α-Al2O3, Al-site Zr, charge 0, spin 1/2, about C1 symmetry, nucleus: Al with 6 O at 1.80 to 2.00 Å, 3.25 Å from the atom with the most spin
functional: HSE06
²⁷Al quadrupolar coupling constant: -4.50 MHz
EFG asymmetry parameter η: 0.67
Voronoi atomic spin population ρ: 0.006 electrons
spin-up minus spin-down s occupation in the atom's PAW sphere: 0.002 electrons
integrated p spin density inside the atomic PAW sphere: 0.001 electrons
integrated d spin density inside the atomic PAW sphere: 0.002 electrons